When the (Cl_O–Mg_Zr) defect complex in monoclinic ZrO2 (space group P2_1/c, No. 14) (-2 charge state, spin-1/2, at the O site with 3 Zr neighbors at an average distance of 2.09 Å, near-C1 symmetry) is calculated with PBEsol on HSE06 geometries, the combined contribution of all chlorine atoms to the net spin magnetisation is 0.01 electrons, the combined contribution of all magnesium atoms to the net spin magnetisation is 0.00 electrons, the combined contribution of all oxygen atoms to the net spin magnetisation is 0.30 electrons and the combined contribution of all zirconium atoms to the net spin magnetisation is 0.69 electrons.